First-principles data

Crystal, Functional, Closest Al(ads)–Ti(surf) contact [Å], Shortest bond from adsorbate Al to surface Al [Å], Closest Br(ads)–Al(surf) contact [Å], Length of the longest Al-Br bond within the adsorbed species [Å], Intra-adsorbate Al–C bond length [Å], C-C bond length of the adsorbed species [Å]
Al(C2H5)Br2 adsorbed on Al-terminated γ-TiAl(110), rev-vdW-DF2, 2.79, 2.91, 2.48, 2.66, 2.00, 1.53